(100)-oriented tetragonal ScTiCu4In2 surface (P4/mmm, no. 123), ScCu2In termination above TiCu2In by DFT (r2SCAN) => work function Φ 4.18 eV
(110)-oriented orthorhombic Ba2PdO3 surface (Immm, no. 71), half a layer of O termination above Ba2PdO2 by DFT (r2SCAN) => work function Φ 3.50 eV
(001)-oriented orthorhombic VRhAs surface (Pnma, no. 62), V termination above As by DFT (r2SCAN) => work function Φ 4.14 eV
(001)-oriented tetragonal Cu2MnAlSe4 surface (I-4, no. 82), half a layer of CuMn termination above 2 Se by DFT (r2SCAN) => work function Φ 5.45 eV
(0001)-oriented hexagonal WCo7 surface (P-6m2, no. 187), WCo3 termination above 4 Co by DFT (r2SCAN) => work function Φ 5.12 eV
(101)-oriented tetragonal Pt3Sb surface (I4/mmm, no. 139), Pt termination above Pt and Pt by DFT (r2SCAN) => work function Φ 5.05 eV
(100)-oriented cubic TiFe4Sn surface (F-43m, no. 216), half a layer of Sn termination above 2 Fe by DFT (r2SCAN) => work function Φ 4.39 eV
(10-10)-oriented hexagonal MoSn2 surface (P6222, no. 180), Mo2Sn4 termination above Sn by DFT (r2SCAN) => work function Φ 4.24 eV
Ni5InP (P4/mmm), (101) surface, ending in Ni over Ni and Ni by DFT (r2SCAN) => work function Φ 4.19 eV
(100)-oriented tetragonal CaY2Cu3 surface (P4/mmm, no. 123), 3 Cu termination above CaY2 by DFT (r2SCAN) => work function Φ 3.85 eV
(001)-oriented monoclinic HfTa5C4 surface (C2/m, no. 12), half a layer of Ta termination above Ta and C by DFT (r2SCAN) => work function Φ 3.44 eV
(110)-oriented orthorhombic Mo2B3 surface (Cmcm, no. 63), Mo termination above Mo and B by DFT (r2SCAN) => work function Φ 4.41 eV
(110)-oriented orthorhombic Sc3ZrSb4 surface (Cmmm, no. 65), half a layer of Sc termination above 2 Sb by r²SCAN+rVV10 => work function Φ 2.46 eV
(10-10)-oriented hexagonal MoRu3 surface (P-6m2, no. 187), 2 Ru termination above MoRu by DFT (r2SCAN) => work function Φ 4.67 eV
B2 VRu (Pm-3m), (100) surface, ending in half a plane of Ru over V by DFT (r2SCAN) => work function Φ 3.65 eV
(110)-oriented tetragonal Y2MgSi2 surface (P4/mbm, no. 127), half a layer of Mg termination above Y by DFT (r2SCAN) => work function Φ 3.35 eV
(10-11)-oriented 4H hexagonal perovskite BaRhO3 surface, Rh termination above O by DFT (r2SCAN) => work function Φ 3.84 eV
(101)-oriented tetragonal TiRh4In3 surface (I4/mmm, no. 139), half a layer of Rh termination above In by DFT (r2SCAN) => work function Φ 4.44 eV
(001)-oriented tetragonal Ba2Pd4In3Sn surface (P-4m2, no. 115), half a layer of Ba termination above In by DFT (r2SCAN) => work function Φ 2.32 eV
(100)-oriented hollandite KCr4O8 surface, half a layer of K termination above O by DFT (r2SCAN) => work function Φ 4.23 eV
(0001)-oriented rhombohedral Zr5In2C3 surface (R-3m, no. 166), In termination above Zr and C by DFT (r2SCAN) => work function Φ 4.26 eV
(001)-oriented monoclinic Sc5SeS5 surface (C2/m, no. 12), half a layer of S termination above Sc, S and Sc by DFT (r2SCAN) => work function Φ 3.82 eV
(110)-oriented cubic SmCu4Ag surface (F-43m, no. 216), SmCu2Ag termination above 2 Cu by DFT (r2SCAN) => work function Φ 3.14 eV
(11-20)-oriented hexagonal TmMnGe surface (P-62m, no. 189), 2 Mn termination above 3 Ge by DFT (r2SCAN) => work function Φ 3.73 eV
(0001)-oriented Ti2InC MAX phase surface, In termination above Ti by DFT (r2SCAN) => work function Φ 4.14 eV
(111)-oriented cubic Ti6Ga2O surface (Fm-3m, no. 225), O termination above Ti3Ga by DFT (r2SCAN) => work function Φ 4.43 eV
(10-11)-oriented hexagonal SnNbSe2 surface (P63/mmc, no. 194), half a layer of Sn termination above Se by DFT (r2SCAN) => work function Φ 4.46 eV
Ga4As3N (P-43m), (111) surface, ending in 3 Ga over As3N by DFT (r2SCAN) => work function Φ 4.01 eV
(001)-oriented tetragonal Zr2Pd2GaBi surface (I-42d, no. 122), half a layer of Pd termination above Zr by DFT (r2SCAN) => work function Φ 3.74 eV
L12 FePt3 (Pm-3m), (100) surface, ending in FePt over 2 Pt by DFT (r2SCAN) => work function Φ 5.20 eV
(001)-oriented tetragonal Zr21S8 surface (I4/m, no. 87), Zr21S8 termination above Zr21S8 by DFT (r2SCAN) => work function Φ 3.13 eV
(101)-oriented tetragonal Sr2FeReO6 surface, O termination above SrO, O and Re by DFT (r2SCAN) => work function Φ 2.94 eV